* Zr₂Mo₂C₃ (space group C2/m): r2SCAN bulk modulus 217 GPa
* CaHf₂TiRu₄ (space group R-3m): r2SCAN bulk modulus 166 GPa